First-principles data

* amorphous HfSiO4, reaction Hf-O + NH3 → Hf-NH2 + H-O of one molecule with one Hf-O bond, at one 1.93 Å bond picked for a low transition state, with the attacked Hf bonded to 6 O, and the leaving O to 2 Hf at an angle of 144° to the bond, with the molecule beside it, before it reacts: r2SCAN+rVV10 (remark: a learned potential made the glass; other bonds change too) distance from the attacked Hf to the leaving O 1.95 Å, distance from the attacked Hf to the molecule's N 3.05 Å, distance from the molecule's N to the transferred H 1.04 Å, distance from the leaving O to the transferred H 1.66 Å
* a-HfO₂, reaction Hf-O + HBr → Hf-Br + H-O of one molecule with one Hf-O bond, at one 2.21 Å bond picked as typical, with the attacked Hf bonded to 6 O, and the leaving O to 4 Hf at angles of 92°, 97° and 121° to the bond, in the product: r2SCAN+rVV10 (remark: a learned potential made the glass; other bonds change too; the molecule falls apart with no barrier) distance from the attacked Hf to the leaving O 4.01 Å, distance from the attacked Hf to the molecule's Br 2.91 Å, distance from the molecule's Br to the transferred H 2.56 Å, distance from the leaving O to the transferred H 0.98 Å